Calculated properties

1. interstitial O in amorphous In-Ga-Zn-O with an In:Ga:Zn atomic ratio of 2:3:1, where at net charge 0 the defect is a peroxide dumbbell, its two O ends bound to In at 2.11/2.17 Å and 2.12/2.12 Å respectively: HSE06 hybrid DFT (remark: a learned potential made the glass; not checked against measurements, and a related check on crystals missed; a single hole may be bound too weakly; one site in one model; includes a lasting rearrangement of the glass; a lower form of another sort isn't counted) (1-/2-) level's depth below the conduction band minimum 1.63 eV, (1-/2-) level relative to the valence band maximum 0.87 eV
2. aqueous reaction Si(NH2)3-NH2 + OH⁻ (Si–N scission, SiN_x cluster model), no further explicit waters, etchant at 1 mol/L, associative path: PBE0-D3(BJ)/SMD//B3LYP-D4 (remark: this method missed its lab check; the change with temperature is unreliable; with so few waters the barrier may be far off; ωB97M-V's Si-N barriers are far below those from measured etch rates) decadic logarithm of the Eyring–Polanyi rate per bond in s⁻¹ at 80 °C with etchant at 1 mol dm⁻³ 0.2
3. substitutional fluorine impurity (F_O) in amorphous InGaZnO4 prepared by melt quenching at 270 K/ps, original O-site coordination: 1 Ga + 2 In at 1.82, 2.13 and 2.18 Å, respectively: HISS (remark: a learned potential made the glass; not checked against measurements; one site in one model) Fermi level, counted upwards from the conduction band minimum, at which the ion takes two electrons and parts into a neutral O vacancy and a distant ion (charge +1) 0.19 eV
4. gaseous MnCp(CO)2(PF3), name: dicarbonyl(cyclopentadienyl)(trifluorophosphine)manganese: binary-encounter-Bethe (BEB) theory on Hartree-Fock orbitals with an ωB97M-V threshold (remark: not checked against measurements; its ionization threshold is unsure) σ_ion (total, electron impact, 8 eV) 0.0103 Å², σ_ion (total, electron impact, 10 eV) 0.504 Å², σ_ion (total, electron impact, 12 eV) 1.33 Å², σ_ion (total, electron impact, 15 eV) 2.59 Å², σ_ion (total, electron impact, 20 eV) 5.86 Å², σ_ion (total, electron impact, 30 eV) 12.9 Å²
5. amorphous ternary oxide containing indium and gallium in a mole ratio of 1 to 2, O atom (bonded to 1 In and 2 Ga; 3.63 Å from the defect) at an O vacancy holding two H (charge +2; as one H on metal and a hydroxyl; the missing O was bonded to 1 In and 2 Ga; nearest metals Ga at 1.9 Å, In at 2.2 Å, Ga at 2.5 Å, Ga at 2.8 Å and Ga at 3.6 Å): r2SCAN meta-GGA (remark: such values missed their lab check; a learned potential made the glass) oxygen-17 quadrupolar coupling C_Q 5.73 MHz, η (EFG) 0.18
6. hydroxylated monoclinic HfO2(001) surface (7.6 bridging OH/nm²), O atom (in C9H21O3Ti; bonded to C and Ti, and to Hf of the surface) of the adsorbed product of the step O-H* + Ti(OiPr)4 → O-Ti(OiPr)3* + iPrOH, θ = 0.95 nm⁻²: HSE06 ΔSCF on r²SCAN+rVV10 geometries (remark: its lab check passed, but had no case like this; the product may have lower forms) O 1s BE (vs. E_vac of the adsorbate-free surface, one-point calibration to experiment) 536.35 eV, XPS chemical shift of O 1s from the substrate component 1.04 eV
7. decomposition of surface-bound cyclo[CH(SiI3)CHCHCHCH] to surface cyclopentadienyl and surface SiI3 on CoSi2(110) terminated by both Co and Si: harmonic transition-state theory on RPBE//rev-vdW-DF2 decadic logarithm of the forward rate coefficient in s⁻¹ at 200 °C 4.7, decadic logarithm of the forward rate coefficient in s⁻¹ at 300 °C 6.5, decadic logarithm of the forward rate coefficient in s⁻¹ at 400 °C 7.7, log10 kb (s⁻¹ per site, unit coverages) at 300 °C -1.9, log10 of the reactive sticking coefficient at 300 °C -15.2
8. Al8As7Sb (#216), point defect Sn_Sb, alloy with ordered site occupancies: HSE06 hybrid DFT (remark: a lower state may be missing; not checked against measurements) 300 K emission peak width (FWHM) for capture of a CBM electron by the 0 charge state 0.32 eV